DFT results

gas-phase dissociative ionization e⁻ + Te(NEt2)(OH) → Te(NEt2) + OH⁺ + 2 e⁻; r2SCAN-D4//ωB97X-D3(BJ) (remark: not checked against measurements); thermochemical threshold energy at 0 K: 15.58 eV
the gas-phase dissociative ionization e⁻ + Cu(dmae)2 → Cu(dmae)⁺ + dmae + 2 e⁻, dmae: 2-dimethylaminoethoxo; B2GP-PLYP-D3(BJ)//ωB97X-D3(BJ) (remark: not checked against measurements); thermochemical threshold energy at 0 K: 10.95 eV
the gas-phase dissociative electron attachment e⁻ + CoCp(CO)(SMe2) → Co(CO)(SMe2) + Cp⁻; r2SCAN-D4//ωB97X-D3(BJ) (remark: not checked against measurements; the double hybrid and the other functionals disagree; a ground state's spin is unsure); thermochemical threshold energy at 0 K: 1.70 eV
gas-phase dissociative electron attachment e⁻ + NbF5(SMe2) → NbF4(SMe2) + F⁻; PBE0-D3(BJ)//ωB97X-D3(BJ) (remark: not checked against measurements); thermochemical threshold energy at 0 K: 2.01 eV